DFT results

| formula | symmetry | system | method | remark | result |
|---|---|---|---|---|---|
| orthorhombic C6HfTa6V2 | Immm | -2.4% biaxial strain in the (010) plane | DFT (PBEsol) | doubtful: the average over energy may be far from the value at the Fermi level itself, and can even change the other way | density of electronic states g(E) within roughly 0.4 eV on either side of the Fermi level 0.451 states/eV per atom |
| cubic BaPtSi | P213 | - | WC | - | density of electronic states g(E) within roughly 0.4 eV on either side of the Fermi level 0.297 states/eV per atom |
| trigonal GeIn4STe6 | P-3m1 | - | LDA (VWN) | - | density of electronic states g(E) within roughly 0.4 eV on either side of the Fermi level 0.365 states/eV per atom |
| Hf3Ti2Se9Te | P3m1 | at 3 GPa | hybrid DFT (HSE06) | - | density of electronic states g(E) within roughly 0.4 eV on either side of the Fermi level 0.150 states/eV per atom |
| HfTiTl4Al6 | Amm2 | - | hybrid DFT (HSE06) | - | density of electronic states g(E) within roughly 0.4 eV on either side of the Fermi level 0.362 states/eV per atom |
| trigonal Fe2GeRh3 | P-3m1 | on the lattice of Fe2Co3Ge | DFT (r2SCAN) | - | density of electronic states g(E) within roughly 0.4 eV on either side of the Fermi level 0.693 states/eV per atom; spin polarization near E_F -65.47 %; maximum spin magnetic moment on a single atom 3.079 Bohr magnetons |
| monoclinic FeIr2 | P21/m | - | DFT (r2SCAN) | - | density of electronic states g(E) within roughly 0.4 eV on either side of the Fermi level 0.816 states/eV per atom; maximum spin magnetic moment on a single atom 2.974 Bohr magnetons |
| cubic AuCuInNi | F-43m | - | DFT (PBEsol) | - | density of electronic states g(E) within roughly 0.4 eV on either side of the Fermi level 0.436 states/eV per atom |
| MnAl12 | Im-3 | -1.5% biaxial strain in the (001) plane | hybrid DFT (HSE06) | - | density of electronic states g(E) within roughly 0.4 eV on either side of the Fermi level 0.195 states/eV per atom |
| Ti3AlN2 | P63/mmc | - | hybrid DFT (HSE06) | - | density of electronic states g(E) within roughly 0.4 eV on either side of the Fermi level 0.356 states/eV per atom |
| Mg3CdHf4Au6 | Pm | - | DFT (r2SCAN) | doubtful: the average over energy may be far from the value at the Fermi level itself, and can even change the other way | density of electronic states g(E) within roughly 0.4 eV on either side of the Fermi level 0.578 states/eV per atom |
| trigonal Hf2NbS10Zr2 | P3m1 | +1% biaxial strain in the (0001) plane | r2SCAN+D3(BJ) | - | density of electronic states g(E) within roughly 0.4 eV on either side of the Fermi level 0.193 states/eV per atom; E_strain 2.231 meV atom⁻¹; mean in-plane stress (negative in compression) 1.714 GPa |
| trigonal HfSe7Sn4Te3 | P3m1 | - | LAK | - | density of electronic states g(E) within roughly 0.4 eV on either side of the Fermi level 0.174 states/eV per atom |
| C8H8O2Te2 | P-1 | at 3 GPa | HLE17 | - | density of electronic states g(E) within roughly 0.4 eV on either side of the Fermi level 0.095 states/eV per atom |
| tetragonal CaCu4Mg2Sr | P4/mmm | -1% uniaxial strain along [100] | DFT (PBEsol) | - | density of electronic states g(E) within roughly 0.4 eV on either side of the Fermi level 0.430 states/eV per atom; E_strain 0.213 meV atom⁻¹; applied uniaxial stress (σ > 0 for tension) -0.219 GPa |
| La3Pd4Si4 | Immm | - | r2SCAN+SOC | - | density of electronic states g(E) within roughly 0.4 eV on either side of the Fermi level 0.624 states/eV per atom |